amorphous InGaZnO4 (cooled at 270 K/ps), Ga atom (bonded to 4 O at 1.84 to 1.89 Å) (the higher in coupling of 2 such), defect-free, quenched sample 1 / r²SCAN with semicore states (remark: such values missed their lab check; a learned potential made the glass) / C_Q (e²qQ/h) of ⁷¹Ga 15.2 MHz